Calculated properties

| formula | case | method | remark | transition-state energy (relative to the separated reactants) [eV] | activation barrier (from the adsorbed state) [eV] |
|---|---|---|---|---|---|
| amorphous HfO2 surface bearing 6.7 OH groups per nm² | reaction [C6H5FN]* + HfCl4 → Cl* + [C6H5FN]HfCl3 at a full inhibitor layer of FC6H4NH2 (bound by FC6H4NH2 + OH* → C6H5NF* + H2O; 3.3 per nm²), less one molecule per cell,, 1.19 nm² supercell | optB88-vdW//r2SCAN+rVV10 | not checked against measurements; from a constrained structure, not a true saddle; one patch of a glass that a learned potential made | -1.25 | 1.31 |